First-principles data

formula & symmetry & functional & remark & formation energy from the elements [eV/atom] \\
\hline
BaCaSb2N2 & P-4m2 & r²SCAN+SOC & - & -0.37 \\
MgSn3S2Se2 & R3m & r²SCAN+SOC & doubtful: it includes the strain energy of another functional's geometry & -0.64 \\